Calculated properties

formula & case & theory & remark & Mo 3d5/2 XPS peak position on a Fermi-referenced binding-energy scale calibrated with one measured line [eV] & Mo 3d5/2 relative binding energy (substrate line set to zero) [eV] \\
\hline
pristine Mo(110) & surface Mo atom (bonded to 10 Mo, and to Hf of the adsorbate; 0.1 Å below the adsorbate-free surface's top heavy atom) beside intact adsorbed HfF4, θ = 0.89 nm⁻² & RPBE ΔSCF on r2SCAN+rVV10 geometries & its lab check passed, but had no case like this & 227.40 & -0.50 \\